Computed values

| Crystal | Case | Functional | Remark | E_seg (best site, relative to the matching site in bulk NiSi, negative if bound) [eV] |
|---|---|---|---|---|
| Cl-for-Ni substitution at the (110) twin boundary of MnP-structure NiSi | solute concentration per unit boundary area: 1.47 nm⁻² | RPBE | not checked against measurements | -1.16 |